As measured, LuVO4 (I41/amd) has a thermal conductivity of 7.5 W/(m K) (single crystal, along a, undoped, approximate literature average). Within Boltzmann equation in r2SCAN, scheelite-type LuVO4 (space group I41/a, #88) is found to have a share of the lattice thermal conductivity that is tunnelling between modes at 300 K by the Boltzmann equation in r2SCAN of 5.72 %, a ratio of the best direction's lattice thermal conductivity to the worst's at 300 K by the Boltzmann equation in r2SCAN of 1.24, a lattice thermal conductivity in its worst direction at 300 K by the Boltzmann equation in r2SCAN of 5.43 W/(m K), a mean width of the phonons, as a share of their frequency, at 300 K by the Boltzmann equation in r2SCAN of 1.80 % and a mean lattice thermal conductivity in r2SCAN at 300 K of 6.3 W/(m K).